Within DFT (PBEsol), ZnCdHgSe3 (#44) is found to have a density of 6.447 g/cm³, a mean distance to the nearest neighbour of 2.551 Å, a lattice constant a of 4.193 Å, a lattice constant b of 4.199 Å, a lattice constant c of 18.00 Å and a mean distance from the Hg site to its 4 nearest neighbours of 2.647 Å.